According to r2SCAN with HSE06 band edges, a missing Cu atom in LaCuOSe (P4/nmm) has an acceptor ionization energy (0/1−) of 0.04 eV and a (0/1−) level's depth below the conduction band minimum of 2.68 eV.